Simulation summary

dissociation of adsorbed CHNH2 into adsorbed CNH2 and H on Ru(0001) by optB88-vdW//rev-vdW-DF2 (remark: not checked against measurements) -> ΔE_rxn (species adsorbed separately) -0.52 eV